DFT results

Crystal, Space group, Functional, Density [g/cm3], Energy above the convex hull of competing phases [meV atom⁻¹], E_coh per atom [eV per atom]
sodium orthoborate, "P2₁/c, #14", r²SCAN+rVV10, 2.72, 21, 4.75